Simulation summary

Crystal & Case & Theory & Remark & Result \\
\hline
rearranged form of fluorinated rutile TiO2(110), with terminal F and bridging F, after replacing 1.7 O per nm² by 2 F each & 1.15 nm^2 surface supercell & r2SCAN+rVV10 & a rebuilt layer, which a real surface needn't reach; from a provisional projection; sensitive to the slab's thickness & average ICOHP per intact back bond to F or O prior to modification, for surface Ti subsequently coordinated by 1 added F -4.40 eV; ⟨ICOHP⟩ after modification (intact back bonds to F and O, surface Ti with 1 added F) -4.43 eV \\
a rearranged form of fluorinated wurtzite ZnO(10-10), with F, after replacing 2.2 O per nm² by 2 F each & 1.34 nm² cell & r2SCAN+rVV10 & a rebuilt layer, which a real surface needn't reach; from a provisional projection & average ICOHP per intact back bond to F or O prior to modification, for surface Zn subsequently coordinated by 1 added F -1.88 eV; ⟨ICOHP⟩ after modification (intact back bonds to F and O, surface Zn with 1 added F) -1.79 eV \\
rearranged fluorinated (-111)-oriented monoclinic ZrO2 surface with F, after adsorption of 3.0 × 10¹⁴ HF molecules/cm² & 1.33 nm^2 surface supercell & r2SCAN+rVV10 & a rebuilt layer, which a real surface needn't reach; from a provisional projection & average ICOHP per intact back bond to F or O prior to modification, for surface Zr subsequently coordinated by 1 added F -3.76 eV; ⟨ICOHP⟩ after modification (intact back bonds to F and O, surface Zr with 1 added F) -3.59 eV \\
rearranged model of F-containing a-HfO2 with HF adsorbed at an areal density of 6.7 nm⁻² & 1.20 nm^2 surface supercell & r2SCAN+rVV10 & a rebuilt layer, which a real surface needn't reach; from a provisional projection; one patch of a glass that a learned potential made & average ICOHP per intact back bond to F or O prior to modification, for surface Hf subsequently coordinated by 1 added F -4.50 eV; ⟨ICOHP⟩ after modification (intact back bonds to F and O, surface Hf with 1 added F) -4.64 eV \\
a rearranged form of amorphous Al2O3 with F, after adsorbing 1.8 HF per nm² & 1.11 nm² cell & r2SCAN+rVV10 & a rebuilt layer, which a real surface needn't reach; from a provisional projection; one patch of a glass that a learned potential made & average ICOHP per intact back bond to F or O prior to modification, for surface Al subsequently coordinated by 1 added F -5.55 eV; ⟨ICOHP⟩ after modification (intact back bonds to F and O, surface Al with 1 added F) -5.50 eV \\
rearranged form of fluorinated β-Ga2O3(010), with terminal F and bridging F, after replacing 2.9 O per nm² by 2 F each & 1.37 nm^2 surface supercell & r2SCAN+rVV10 & a rebuilt layer, which a real surface needn't reach; from a provisional projection & average ICOHP per intact back bond to F or O prior to modification, for surface Ga subsequently coordinated by 1 added F -4.77 eV; ⟨ICOHP⟩ after modification (intact back bonds to F and O, surface Ga with 1 added F) -4.89 eV \\